Simulation summary

PBE0-D3(BJ)/SMD//B3LYP-D4 gives aqueous Al-O scission with OH⁻ as the etching species (AlCl2(H2O)-OAl(OH)2(H2O) cluster for Al2O3) (hydrolysis reaction, 3 additional explicit waters, etchant concentration 1 mol/L) (remark: this method missed its lab check; includes the metal's uptake of water; the metal may hold too few waters; forms with a further bridge, which can be much lower, were left out) a Gibbs energy change ΔG for forming the prereaction complex from the separated reactants at 25 °C of -61.1 kJ mol⁻¹, a ΔG‡ (Al–O cleavage, 25 °C, vs. separated reactants) of -45.2 kJ mol⁻¹ and a G_rel of the product complex (25 °C, reference: infinitely separated reactants) of -59.3 kJ mol⁻¹.